Computed values

Formula; Functional; off-diagonal fraction κ_OD/κ_L at room temperature from phonon Boltzmann transport at the HSE06 level [%]; max-to-min anisotropy ratio of the phonon thermal conductivity at room temperature from HSE06 BTE calculations; Phonon thermal conductivity κ_ph in the direction where it is lowest, from the Boltzmann equation with HSE06 at room temperature [W/(m·K)]; HSE06 average phonon linewidth-to-frequency ratio at room temperature [%]; Average lattice thermal conductivity at room temperature (HSE06) [W/(m·K)]
L-Mg2NF; Boltzmann equation in the hybrid HSE06; 3.61; 1.39; 12.00; 2.0; 15.11